Task: estimate the GGA-PBEsol result for ordered Sn₀.₇₅Si₀.₂₅O₂ (R3̄, #148) ((101̄0) biaxial strain, ε = +3%).
Answer: calculated electronic band gap 0.52 eV

Q: What does HSE06@PBE give for ordered Ga₂.₅Al₀.₅NP₂ (Cm, #8)?
A: The calculated min. direct gap is 1.090 eV.

Q: What does SevenNet-0 (machine-learned potential) give for AlAsS₄ (Cmmm, #65) (remark: doubtful: it relaxed to a cell whose proportions differ from the given one's by over 8%)?
A: The atomic volume is 20.7 Å³/atom.

Task: estimate the HSE06@PBE result for ordered GeS₀.₅Se₀.₂₅Te₀.₂₅ (Pm, #6) ((001) biaxial strain, ε = +1%).
Answer: calculated electronic band gap 1.16 eV